Calculated properties

CsGeI3 (#160) was studied in PBEsol, where its lowest zone-center optical phonon frequency (negative if imaginary) equals 33.67 cm^-1.
Within HSE06, ordered HgSe0.25Te0.75 (#121) (on the lattice of Cd4SeTe3) is found to have a calculated band gap of 0.00 eV.
NbZn2Si (P4/mmm) was studied in optB86b-vdW, where its formation energy equals -0.15 eV atom⁻¹.
Within WC, MnFePtAl (F-43m) is found to have a formation energy of -0.41 eV atom⁻¹.
Within HLE16, Na3HF2 (Immm) (+1.6% uniaxial strain along [001]) is found to have an ε_∞ (isotropic average) of 1.831 and a direction-averaged n(0) of 1.353.
Within PBEsol, BaCdIn3 (I-4m2) (+1% uniaxial strain along [100]) is found to have a lowest zone-center optical phonon frequency (negative if imaginary) of 28.27 cm^-1.
InCdTlI2Br4 (#5) was studied in TM, where its average volume per atom equals 35.9 Å³/atom.
Pd3Zn (Pm-3m) was studied in mBEEF (remark: doubtful), where its electronic density of states near the Fermi level (within about 0.2 eV) equals 0.975 states/eV per atom.
Ga2Al2Te3Se3 (Cm) (on the lattice of Ga2Al2Te3S3) was studied in r2SCAN+rVV10 (remark: without LO-TO splitting), where its highest optical phonon frequency at Γ equals 329 cm^-1.
Hg2CdS2Se (#36) was studied in PBEsol, where its calculated band gap equals 0.00 eV.
Within r2SCAN, ordered GaP0.5Sb0.5 (#160) (-1.2% uniaxial strain along [0001]) is found to have an a of 4.107 angstrom, a c of 19.91 angstrom, a mass density of 5.004 g cm⁻³, an average distance from each atom to its closest neighbor of 2.430 angstrom, a distance from antimony to the closest atom in its first coordination shell of 2.565 angstrom and a longest Sb–neighbour distance in the first coordination sphere of 2.629 angstrom.
Within HSE06, Ir2LaB2N (#139) (+1.6% uniaxial strain along [001]) is found to have an electronic density of states near the Fermi level (within about 0.2 eV) of 0.103 states/eV per atom, a total energy per atom referenced to zero strain of 2.400 meV per atom and a uniaxial stress (tension positive) of 4.011 GPa.
AuLaO2 (#166) was studied in MACE-MPA-0 (machine-learned potential) (remark: without LO-TO splitting), where its highest optical phonon frequency at Γ equals 590 cm^-1.
Al2AgPd (#123) was studied in PBEsol, where its ⟨ρλ⟩ (orientational average) equals 11.42 10⁻¹⁶ Ω m², its ab-plane ρ × λ equals 11.12 10⁻¹⁶ Ω m², its bulk resistivity × MFP, c direction equals 12.08 10⁻¹⁶ Ω m², its Poisson's ratio (Voigt–Reuss–Hill average) equals 0.361, its speed of sound (longitudinal, polycrystalline) equals 5.062 km/s and its transverse sound velocity v_t of the polycrystalline aggregate equals 2.362 km/s.
Within r2SCAN+D3(BJ)-ATM, TaScN2O (#26) is found to have a calculated band gap of 1.76 eV.
Within LDA, Na2RbH3 (#71) is found to have a G_Hill of 14.80 GPa, a Young's modulus (Voigt–Reuss–Hill average) of 36.02 GPa, a Poisson's ratio (Voigt–Reuss–Hill average) of 0.217, a speed of sound (longitudinal, polycrystalline) of 4.284 km/s and a transverse sound velocity v_t of the polycrystalline aggregate of 2.576 km/s.
RuOsAs4 (#10) was studied in LDA, where its formation energy equals -0.33 eV atom⁻¹.
Within GFN1-xTB (tight binding), 3R-WSe2 (+1% biaxial strain in the (0001) plane, other dimensions held) (remark: doubtful: it relaxed to a cell whose proportions differ from the given one's by over 8%) is found to have a total energy per atom referenced to zero strain of 2.387 meV per atom and a half-trace of the in-plane stress tensor (compression negative) of 2.009 GPa.
Nb5MoN6 (#189) was studied in PET-OMat-S (machine-learned potential), where its lowest zone-center optical phonon frequency (negative if imaginary) equals 189.1 cm^-1.
Within vdW-DF-C09, WZr3 (#71) is found to have an electronic density of states near the Fermi level (within about 0.2 eV) of 1.191 states/eV per atom and an average Fermi velocity of 3.717 10⁵ m/s.
ScSeCl (#59) was studied in LDA, where its G_Hill equals 18.17 GPa, its Young's modulus (Voigt–Reuss–Hill average) equals 46.42 GPa and its Poisson's ratio (Voigt–Reuss–Hill average) equals 0.277.
RuCa2H6 (#225) (on the lattice of Sr2RuH6) was studied in r2SCAN, where its m_e* equals 0.71 mₑ.
GaCa3N (#221) was studied in SevenNet-l3i5 (machine-learned potential), where its average volume per atom equals 23.1 Å³/atom.
Within PBEsol, TiNb2B6 (R-3m) is found to have an electronic density of states near the Fermi level (within about 0.2 eV) of 0.253 states/eV per atom, a G_Hill of 244.8 GPa, a Young's modulus (Voigt–Reuss–Hill average) of 573.7 GPa, a single-crystal elastic constant C11 of 646.7 GPa, a single-crystal elastic constant C12 of 101.7 GPa and a single-crystal elastic constant C13 of 163.3 GPa.
PtPdCa2N2 (#47) was studied in PBEsol (remark: doubtful), where its total EPC strength λ equals 0.115 and its electron MFP at 300 K equals 25.96 nm.
PF3 (#40) (at 2 GPa) was studied in r2SCAN+D3(BJ) (remark: doubtful), where its a equals 7.446 angstrom, its unit-cell parameter b equals 7.844 angstrom, its c equals 3.994 angstrom and its ΔV/V equals -15.42 %.
Within r2SCAN, Ga3InP3As (#160) (on the lattice of InGa3P3Sb) is found to have a calculated band gap of 0.85 eV.
Within PBEsol, Hf2CSi (P63/mmc) is found to have a lowest zone-center optical phonon frequency (negative if imaginary) of 65.01 cm^-1.
Within PBEsol, PtBiTe (Pmn21) (+2.4% uniaxial strain along [001]) is found to have a lowest zone-center optical phonon frequency (negative if imaginary) of 51.36 cm^-1.
Within SCAN, SnMnLi2Se4 (#82) (+3% biaxial strain in the (001) plane) is found to have a max. atomic spin moment m_s of 4.399 μ_B.
Within r2SCAN, CoAuNa2O4 (#8) (+1.5% biaxial strain in the (100) plane) is found to have an ω_max(Γ) of the simulation cell of 668.3 cm^-1, a max. atomic spin moment m_s of 1.627 μ_B, a total energy per atom referenced to zero strain of 1.989 meV per atom and a half-trace of the in-plane stress tensor (compression negative) of 1.488 GPa.
Within r2SCAN+rVV10, TaWC2 (#164) is found to have an electronic density of states near the Fermi level (within about 0.4 eV) of 0.390 states/eV per atom.